PbZrO4 in Cmmm by G₀W₀@r2SCAN → onset energy of fast electron-initiated impact ionization (G0W0) 8.7 eV, hot-electron lifetime 15 eV above the conduction band edge (G0W0) 1.66 fs, calculated G0W0 quasiparticle gap used in the ionisation rate calculation 2.63 eV